Task: estimate the mBEEF result for SnPb2STe2 (P-3m1) (remark: doubtful: it includes the strain energy of another functional's geometry).
Answer: E_form -0.38 eV atom⁻¹